Calculations on the intermetallic CoNi₄ (110) surface (I4/m, No. 87) (thickness t = 11.6 Å) with r²SCAN yield a density of states within about 0.2 eV of the Fermi level of 1.058 states/eV per atom, a spin polarisation near the Fermi level of -71.21 % and a largest spin moment on one atom of 2.052 μB. With r²SCAN-L, we obtain for intermetallic Ta₂NbRu (Fm3̄m, No. 225) a density of states within about 0.2 eV of the Fermi level of 0.660 states/eV per atom and a mean Fermi velocity of 4.795 10⁵ m/s. With r²SCAN+SOC, we obtain for the intermetallic V₃Ru₅ (100) surface (Pbam, No. 55) (thickness t = 13.0 Å) a density of states within about 0.2 eV of the Fermi level of 0.631 states/eV per atom. Calculations on the (112̄0) facet of strontium palladium antimonide (SrPdSb) (P6̄m2, No. 187) (thickness t = 6.8 Å) with HSE06 yield a density of states within about 0.2 eV of the Fermi level of 0.679 states/eV per atom. Calculations on an isolated sheet of CoTeS (P3m1, No. 156) (number of layers: 1) with LDA yield a density of states within about 0.2 eV of the Fermi level of 0.467 states/eV per atom. Calculations on the intermetallic Pd₂AuGa₂ (100) surface (P4/mbm, No. 127) (thickness t = 3.6 Å) with HSE06 yield a density of states within about 0.2 eV of the Fermi level of 0.419 states/eV per atom. Calculations on intermetallic PtAg₃ (Pm3̄m, No. 221) with HSE06 yield a density of states within about 0.2 eV of the Fermi level of 0.251 states/eV per atom and a mean Fermi velocity of 11.34 10⁵ m/s. Calculations on the intermetallic Sc₅PtAu₄ (101) surface (P4/mmm, No. 123) (thickness t = 13.2 Å) with SG4 yield a density of states within about 0.2 eV of the Fermi level of 0.743 states/eV per atom. Calculations on the (110) facet of manganese ruthenium arsenide (MnRu₂As) (Fm3̄m, No. 225) (thickness t = 4.2 Å) with r²SCAN (remark: doubtful) yield a density of states within about 0.2 eV of the Fermi level of 0.863 states/eV per atom, a spin polarisation near the Fermi level of 54.01 % and a largest spin moment on one atom of 4.090 μB. With r²SCAN, we obtain for LaCoPdSb2 (P4/nmm) a density of states within about 0.2 eV of the Fermi level of 0.432 states/eV per atom. Calculations on the (100) surface of W2RuNi (I4/mmm) (7.6 Å film) with MS1 yield a density of states within about 0.2 eV of the Fermi level of 0.783 states/eV per atom. With HSE12s, we obtain for the (110) facet of zirconium niobium nitride (ZrNbN) (P4/nmm, No. 129) (thickness t = 9.3 Å) a density of states within about 0.2 eV of the Fermi level of 0.425 states/eV per atom. With LDA, we obtain for intermetallic PdNiIn₂ (Fm3̄m, No. 225) a density of states within about 0.2 eV of the Fermi level of 0.399 states/eV per atom and a mean Fermi velocity of 8.742 10⁵ m/s. With r²SCAN, we obtain for the intermetallic NbWMo₄ (010) surface (Cmm2, No. 35) (thickness t = 8.9 Å) a density of states within about 0.2 eV of the Fermi level of 0.786 states/eV per atom. Calculations on intermetallic Ta₄Ru₃Al (P4/mmm, No. 123) with v2-sregTM yield a density of states within about 0.2 eV of the Fermi level of 0.875 states/eV per atom. With LDA, we obtain for the (010) facet of iron cobalt silicide (FeCoSi) (Pnma, No. 62) (thickness t = 3.7 Å) a density of states within about 0.2 eV of the Fermi level of 1.093 states/eV per atom, a spin polarisation near the Fermi level of -38.67 % and a largest spin moment on one atom of 2.308 μB.